Simulation summary

HSE06+D3 predicts that a sheet of WMoS2Se2 (space group C2/m) (2 layers) has a ⟨dNN⟩ of 2.428 angstrom, a thickness d from the bottommost to the topmost atom of 9.915 angstrom and an avg. interlayer spacing of 6.757 angstrom.
B1WC gives PbN2S2 (space group P212121) a theoretical widest DOS gap near the Fermi level EF of 1.911 eV and a theoretical energy of the lowest unoccupied state relative to the highest occupied state of 1.911 eV.
Measurements on Nb (bcc, Im-3m) find a work function of 4.3 eV. vdW-DF3-opt1 gives a (101̄0)-oriented surface of Nb (niobium metal) (space group No. 194) (9.4 Å thick) a work function Φ of 4.30 eV.
optB88-vdW predicts that WPtAu (space group No. 129) has a theoretical bandgap energy of 0.00 eV.
PBEsol predicts that Cs₂SiH₂F₄(010) surface (space group No. 12) (8.8 Å thick) has an E_surf of 0.37 J/m².
PBEsol gives a silver-on-iridium substitution (Ag_Ir) in IrGe₄ (space group No. 152) (substitution level 1/6) a substitution energy E_sub of 2.25 eV.
r²SCAN+SOC predicts that the (11-20) surface of VW2CN2 (space group P-6m2) (8.5 Å film) has a work function Φ of 4.73 eV.
r²SCAN gives a neutral Y vacancy in YHf2Rh3 (space group P4/mmm) (24-atom cell, from the pure elements) a formation energy of 2.45 eV.
vdW-DF2 gives Cs₄CrSe₂S₂ (space group No. 5) (remark: doubtful: it includes the strain energy of another functional's geometry) an enthalpy of mixing ΔH_mix from the I4̄2m end members Cs₄CrSe₄ and Cs₄CrS₄ of 0.481 meV per atom.
r²SCAN gives SrGaAlS₄ (space group No. 125) a theoretical widest DOS gap near the Fermi level EF of 3.113 eV and a theoretical energy of the lowest unoccupied state relative to the highest occupied state of 3.113 eV.
r²SCAN gives an antimony-on-selenium substitution (Sb_Se) in Mg₃HgSe₄ (space group No. 215) (substitution level 1/16) a substitution energy E_sub of 3.17 eV.
SevenNet-0+D3(BJ) (machine-learned potential) predicts that Mg₄SiGeO₈ (space group No. 156) has a polycrystalline shear wave velocity of 4.202 km/s and an elastic-constant Debye temperature TD of 630.2 K.
HSEsol gives HfPo(101̄0) surface (space group No. 194) (6.4 Å thick) (remark: doubtful: it includes the strain energy of another functional's geometry) an E_surf of 0.17 J/m².
PBEsol predicts that DyAgAu₄ (space group No. 119) has a mean atomic volume of 19.1 Å^3/atom.
r²SCAN gives TiRu₃P₂(010) surface (space group No. 26) (13.6 Å thick) (remark: doubtful: the average over energy may be far from the value at the Fermi level itself, and can even change the other way) a density of states within about 0.2 eV of the Fermi energy of 0.424 states/eV per atom.
HSE06 gives a neutral Mg-on-Rh antisite (site 1 of 2) in MgRh2Ni (space group I-4m2) (32-atom cell) a density of states within about 0.4 eV of the Fermi energy of 0.525 states/eV per atom.